Simulation summary

crystal & space group & theory & remark & ratio of bulk modulus to shear modulus & speed of sound (longitudinal) [km s⁻¹] & v$_{t}$ [km s⁻¹] & v$_{m}$ [km s⁻¹] & Debye temperature T$_{D}$ [K] & minimal lattice thermal conductivity (k$_{min}$) [W m-1 K-1] \\
\hline
Sc6Cu5Ag & Cmmm & r²SCAN & metallic, and in good metals electrons carry most of the heat & 2.33 & 5.19 & 2.71 & 3.03 & 348 & 0.88 \\
La3PdO6 & R-3 & r²SCAN & - & 2.46 & 5.59 & 2.87 & 3.22 & 384 & 1.0 \\
delta1-MoN & - & r²SCAN & metallic, and in good metals electrons carry most of the heat & 2.06 & 8.21 & 4.46 & 4.97 & 686 & 2.0 \\
Pt$_{3}$RuSi$_{4}$Zr$_{2}$ & P$\bar{4}$m2, #115 & r²SCAN & metallic, and in good metals electrons carry most of the heat & 2.72 & 5.36 & 2.66 & 2.99 & 353 & 0.94 \\
PtTe$_{3}$Y$_{4}$ & Cmmm, #65 & r2SCAN+rVV10 & metallic, and in good metals electrons carry most of the heat & 1.88 & 3.94 & 2.20 & 2.45 & 239 & 0.50 \\
C$_{6}$H$_{6}$S$_{6}$ & P2$_{1}$/c, #14 & r2SCAN+rVV10 & - & 2.09 & 3.48 & 1.88 & 2.10 & 264 & 0.72 \\
Sc4AgAu2Ga & R-3m & r²SCAN & metallic, and in good metals electrons carry most of the heat & 2.68 & 4.34 & 2.17 & 2.43 & 270 & 0.67 \\
CsO$_{18}$P$_{6}$VZn & P1, #1 & r2SCAN+U & - & 1.68 & 4.99 & 2.88 & 3.19 & 387 & 0.99 \\